Simulation summary

At the r2SCAN meta-GGA level, an O atom (neighbours Ga at 1.88 Å (which has 4 O), Ga at 2.00 Å (5 O), In at 2.18 Å (5 O), In at 2.28 Å (5 O); 2.24 Å from the defect) at an O vacancy (charge 0; the missing O was bonded to 3 In; nearest metals In at 1.7 Å, In at 2.1 Å, In at 2.4 Å, Ga at 2.9 Å and Ga at 3.5 Å) in melt-quenched amorphous InGaZnO4 (quench rate 3 K/ps) (remark: not checked against measurements; a learned potential made the glass; with the core hole its sign may differ) shows an initial-state O 1s core-level shift (CLS) from the mean O binding energy in the defect-free film of 0.61 eV and an initial-state chemical shift of the O 1s XPS binding energy from the same atom's defect-free value of 0.85 eV.